DFT results

| compound | symmetry | theory | computed absorption onset relative to the band gap [eV] | absorption threshold for vertical transitions at α = 10 μm⁻¹ [eV] | direct optical absorption coefficient α at λ = 589 nm [per μm] | ideal solar cell efficiency for a 0.5 μm thick absorber with direct absorption only [%] |
|---|---|---|---|---|---|---|
| CsSrAlSe3 | Cmcm | r2SCAN+rVV10 shifted to the HSE06 gap | 0.61 | 4.59 | 0.00 | 4.9 |
| NaAgO | I4/mmm | r2SCAN shifted to the HSE06 gap | 0.25 | 3.97 | 0.00 | 7.9 |